Calculated properties

We ran HSE06 ΔSCF on r²SCAN+rVV10 geometries on a Cl atom (bonded to Nb, and to Hf of the surface; Cl-Nb 2.58 Å, Cl-surface Hf 2.81 Å) of intact adsorbed NbCl5 on surface-hydroxylated m-HfO2(-111) (2.3 OH_t and 2.3 OH_br per nm²) (coverage 0.76 per nm²) (remark: not checked against measurements; a bond of the surface opens) and found that its Cl 2p3/2 CLS relative to gas-phase NbCl5 (Cl bonded to Nb, averaged over 5 atoms) is -2.16 eV.

When the reaction Si-O + NH3 → Si-NH2 + H-O of one molecule with one Si-O bond in amorphous Si44O66 (SiOₓ, x = 1.5) (at one 1.63 Å bond picked for a low product, with the attacked Si bonded to 4 O, and the leaving O to 2 Si at an angle of 153° to the bond) is calculated with transition-state theory on r²SCAN+rVV10 (remark: not checked against measurements; the glass is a bond-switching model; may be several orders of magnitude too high; no tunnelling or back reaction), the log₁₀ of the elementary-step rate constant in s⁻¹ once the molecule has reached the bond, at 25 °C is -7.6 and the log10 of the rate in s⁻¹, normalized per bond, at the equilibrium gas loading for 1 bar and 25 °C is -9.6.